First-principles data

At the DFT-r2SCAN level, MgAl2Si3O10 (P-1) shows an enthalpy of formation of -3.04 eV per atom.
At the DFT-r2SCAN level, trigonal Zr₃Ru₅SiSb₂ (P3m1, trigonal) shows a volumetric mass density of 9.31 g/cc, a signed distance to the hull of all other phases (positive above) of 7 meV atom⁻¹ and an atomisation energy per atom of 6.03 eV per atom.